formula	system	method	Hirshfeld charge on Ta [e]	minimum Hirshfeld charge on a single F atom [e]	most positive F net atomic charge by Hirshfeld partitioning [e]	Hirshfeld charge on the isocyanato ligand [e]
gaseous TaF4(NCO)	name: tetrafluoro(isocyanato)tantalum	ωB97X-D3(BJ)	1.01	-0.23	-0.20	-0.15